Calculated properties

Compound; Space group; System; Method; Remark; Result
4H-SiC; P63mc; Ti on Si's site, 4H polytype, quasi-cubic (k) Si site, neutral, 1e20 defects/cm³, 300 K, relaxation-time approximation; r2SCAN + T-matrix and Boltzmann transport; this method missed its lab check; "phonon frequency (below which 50% of the heat is carried) 3.3 THz; phonon mean free path (below which 50% of the heat is carried) 1100 nm"
wurtzite AlN; P6_3mc; Ag on the Al site (Ag_{Al}), defects of charge -2 at 1×10²⁰ cm⁻³, 300 K, single-mode relaxation time approximation, no scattering by free electrons or holes; r2SCAN + T-matrix and Boltzmann transport; "this method missed its lab check on dopants that give free carriers; the defect's scattering is probably a little low"; "phonon frequency (below which 50% of the heat is carried) 5.6 THz; phonon mean free path (below which 50% of the heat is carried) 86 nm"
GaInO4Zn; R3m; Au on the Ga site (Au_{Ga}), chemically ordered cell with 1 × 10²⁰ neutral defects per cm³, at 300 K within the relaxation time approximation; HSE06 (partly with r2SCAN force constants) + T-matrix and Boltzmann transport; "the same calculation in r2SCAN missed its lab check; the real, disordered material conducts heat much less well"; "phonon frequency (below which 50% of the heat is carried) 1.3 THz; phonon mean free path (below which 50% of the heat is carried) 210 nm"
Si-I; -; Fe interstitial defect (Fe_{i}), RTA at 300 K, 1×10^20 uncharged defects per cm³, each with 2 unpaired electrons; PBEsol (partly with r2SCAN force constants) + T-matrix and Boltzmann transport; "the same calculation in r2SCAN missed its lab check; leaves out scattering by the defect's spin or reorientation; from a small supercell, whose images affect the defect strongly"; "phonon frequency (below which 50% of the heat is carried) 1.6 THz; phonon mean free path (below which 50% of the heat is carried) 1300 nm"
α-Al2O3; -; RTA, 300 K; HSE06 (partly with r2SCAN force constants) + Boltzmann transport (3- and 4-phonon and isotope scattering); -; "phonon frequency (below which 10% of the heat is carried) 1.6 THz; phonon frequency (below which 50% of the heat is carried) 5.1 THz; phonon frequency (below which 90% of the heat is carried) 13 THz"
alpha-GaN; -; La on the Ga site (La_{Ga}), neutral defects, 1 × 10²⁰ cm⁻³, 300 K, RTA; HSE06 (partly with r2SCAN force constants) + T-matrix and Boltzmann transport; "the same calculation in r2SCAN missed its lab check; from a small supercell, whose images affect the defect strongly"; "phonon frequency (below which 50% of the heat is carried) 3.3 THz; phonon mean free path (below which 50% of the heat is carried) 140 nm"
monoclinic Ga2O3; -; Cl on the O site (Cl_{O}), 3-coordinated O site shared by two Ga octahedra, 1×10²⁰ defects per cm³ with charge +1, phonon scattering by electrons and holes omitted, within the RTA at 300 K; HSE06 (partly with r2SCAN force constants) + T-matrix and Boltzmann transport; "the same calculation in r2SCAN missed its lab check on dopants that give free carriers; the defect's scattering is probably a little low"; "phonon frequency (below which 50% of the heat is carried) 2.1 THz; phonon mean free path (below which 50% of the heat is carried) 78 nm"
B1 MgO; -; Ba on the Mg site (Ba_{Mg}), neutral defects, 1 × 10²⁰ cm⁻³, 300 K, RTA; r2SCAN + T-matrix and Boltzmann transport; this method missed its lab check; "phonon frequency (below which 50% of the heat is carried) 6.3 THz; phonon mean free path (below which 50% of the heat is carried) 20 nm"
beta-N4Si3; P6_3/m; As on the N site (As_{N}), RTA, T = 300 K, off-center As_N⁰ on 6h, n_def = 1×10^20 cm^-3; HSE06 (partly with r2SCAN force constants) + T-matrix and Boltzmann transport; "the same calculation in r2SCAN missed its lab check; may not be converged in the phonon mesh; this method makes the pure crystal's conductivity far too high"; "phonon frequency (below which 50% of the heat is carried) 3.2 THz; phonon mean free path (below which 50% of the heat is carried) 140 nm"
cubic diamond (C); -; Te substitutional (Te_{C}), charge state -1, 1 unpaired electron, off-center Te, free-carrier scattering neglected, defect concentration 1×10²⁰ cm⁻³, T = 300 K, RTA; PBEsol (partly with r2SCAN force constants) + T-matrix and Boltzmann transport; "the same calculation in r2SCAN missed its lab check on dopants that give free carriers; leaves out scattering by the defect's spin or reorientation; from a small supercell, whose images affect the defect strongly"; "phonon frequency (below which 50% of the heat is carried) 9.1 THz; phonon mean free path (below which 50% of the heat is carried) 110 nm"
zincblende AsB; -; Sb on the B site (Sb_{B}), neutral defects, 1 × 10²⁰ cm⁻³, 300 K, RTA; r2SCAN + T-matrix and Boltzmann transport; "this method missed its lab check; rough, as its electronic state depends on the k-points; rough, as an atom is too loosely held to be harmonic"; "phonon frequency (below which 50% of the heat is carried) 4.6 THz; phonon mean free path (below which 50% of the heat is carried) 93 nm"
ZB InP; -; As on the P site (As_{P}), neutral defects, 1 × 10²⁰ cm⁻³, 300 K, RTA; HSE06 (partly with r2SCAN force constants) + T-matrix and Boltzmann transport; the same calculation in r2SCAN missed its lab check; "phonon frequency (below which 50% of the heat is carried) 1.4 THz; phonon mean free path (below which 50% of the heat is carried) 480 nm"